First-principles data

Calculations on an In atom (bonded to 6 O at 2.06 to 2.40 Å) in amorphous InGaZnO$_4$ with a low mass density of 5.53 g cm⁻³ (defect-free, quenched sample 6) with LAK on r²SCAN geometries (remark: such values missed their lab check, which had only other elements; a learned potential made the glass) yield a QCC C_Q for In-115 of 203 MHz.